[DFT (PBEsol)] Ba2ZrTiO6 [P4/mmm], (110) in-plane biaxial strain of +1%: volume = 13.8 Å³ per atom
[PBE0] In4O4SeS [P-6m2]: calculated band gap = 0.73 eV
[PET-MAD-S 1.6 (machine-learned potential)] ordered Ta0.4Nb0.6As [C2/m]: volume = 18.8 Å³ per atom
[DFT (PBE)] DyRuSi [Pnma], cell parameters taken from DyCoSi: mean distance to the nearest neighbour = 2.562 Å, mean distance from the Ru site to its 4 nearest neighbours = 2.430 Å
[MACE-MPA-0 (machine-learned potential)] Sr2SnZrO6 [Pmm2]: volume = 14.3 Å³ per atom
[DFT (r2SCAN)] TaC (tantalum carbide) [P-6m2], cell parameters taken from MoC: calculated band gap = 0.00 eV
[DFT-LDA] PbSn [F222], (100) in-plane biaxial strain of +0.5%: density of states within about 0.2 eV of the Fermi level = 0.533 states/eV per atom
[r2SCAN+rVV10] rock-salt KCl [Fm-3m]: bulk modulus = 21 GPa; vs experiment: bulk modulus 17.4 GPa (rocksalt, 293 K)
[RPBE] TaN (tantalum nitride) [P-62m], ε_[0001] = -1.6%, uniaxial: density of states within about 0.2 eV of the Fermi level = 0.091 states/eV per atom
[DFT (PBE)] LuAu2In [Fm-3m], (001) in-plane biaxial strain of -1.5%: density of states within about 0.2 eV of the Fermi level = 0.404 states/eV per atom, mean Fermi velocity = 8.808 10⁵ m/s, energy relative to the unstrained cell = 1.420 meV/atom, mean in-plane stress, positive in tension = -0.732 GPa
[PBE+U] RbKV2F10 [Pmc2_1]: largest spin moment on one atom = 0.990 μB
[PET-OMat-S (machine-learned potential)] Ti2Pt2SiGe [P-4m2], +1.6% biaxial strain in the (001) plane: energy relative to the unstrained cell = 5.251 meV/atom, mean in-plane stress, positive in tension = 3.010 GPa
[rigid-ion Morse (force field)] alpha-LiAlO2 [R-3m], -0.5% biaxial strain in the (0001) plane: lowest optical phonon at the zone centre (negative if imaginary) = 302.4 cm⁻¹
[DFT (PBE)] InAlPSb [Pmm2], cell parameters taken from InGaPSb: mean distance to the nearest neighbour = 2.555 Å, mean distance from the Al site to its 4 nearest neighbours = 2.566 Å
[DFT (PBEsol)] CdBi2Se4, sheet: mean distance to the nearest neighbour = 2.823 Å, height between the outermost atoms = 10.05 Å, lattice constant a = 4.099 Å, mean distance from the Cd site to its 6 nearest neighbours = 2.811 Å
[PBE0] InGa3TeSe3 [P3m1]: calculated band gap = 1.80 eV
[rev-vdW-DF2] GaSe (gallium selenide), two-dimensional crystal (remark: doubtful): hole mass (harmonic mean over directions) = 3.032 m_e
[DFT (PBE)] ordered NbAs0.25P0.75 [Pmm2]: density of states within about 0.4 eV of the Fermi level = 0.288 states/eV per atom
[DFT (r2SCAN)] LuCu4Al8 [I4/mmm]: volume = 14.8 Å³ per atom
[DFT (PBEsol)] CeC3O6H3 [R3m], (0001) in-plane biaxial strain of +2%: strain normal to the (0001) plane = -1.715 %
[WC] HfNb4C2N3 [R3m], pressurized to 8 GPa: density of states within about 0.2 eV of the Fermi level = 0.318 states/eV per atom
[PBE+D3(BJ)] Mo2S3Se [P-3m1], +1% biaxial strain in the (0001) plane: calculated smallest direct gap = 1.471 eV
[PET-OMat-S (machine-learned potential)] Hf5SiN8 [R-3m]: bulk modulus = 208 GPa
[DFT (PBEsol)] TlBiI4 [Cmmm] (remark: without LO-TO splitting): highest zone-center phonon = 123 cm⁻¹
[DFT (PBE)] Si3Sb4 [Fd-3m] (remark: doubtful: it includes the strain energy of another functional's geometry): formation energy = 0.38 eV per atom
[SevenNet-l3i5 (machine-learned potential)] PbGe3 [P3m1]: bulk modulus = 49 GPa
[DFT (r2SCAN)] YCrO3 (yttrium chromite) [Pnma], (100) in-plane biaxial strain of +2% (remark: not the ground state): volume = 11.2 Å³ per atom
[DFT (PBE)] ordered AgBr0.5I0.5 [C2/m], strained +1.2% in shear between [010] and [100]: hole mass (harmonic mean over directions) = 0.548 m_e, energy relative to the unstrained cell = 0.111 meV/atom, shear stress = 0.110 GPa
[PBE+D3(BJ)] ordered MoS1.5Te0.5 [Imm2], (010) in-plane biaxial strain of +0.75%: lattice constant a = 3.257 Å, lattice constant b = 25.33 Å, lattice constant c = 5.607 Å, density = 5.967 g/cm³, mean distance to the nearest neighbour = 2.455 Å, shortest distance from Te to its first shell of neighbours = 2.691 Å
[HSE06@PBE] PbAl2S4 [Cccm], (001) in-plane biaxial strain of +2%: calculated smallest direct gap = 3.472 eV
[PBE+D3] AgCuIn4 [I422]: calculated band gap = 0.00 eV
[MEAM (force field)] CoCu [P-6m2], (11-20) in-plane biaxial strain of -2.4%: energy relative to the unstrained cell = 12.02 meV/atom, mean in-plane stress, positive in tension = -6.866 GPa